First-principles data

Q: What does r²SCAN give for In at the Σ13 symmetric tilt grain boundary of fcc Cu with boundary plane (510) and tilt axis [001] (one solute atom per 0.98 nm²) (remark: not checked against measurements)?
A: The surface segregation energy from a substitutional site in bulk Cu, solute at its most stable site on either fracture surface (negative if bound) is -1.33 eV.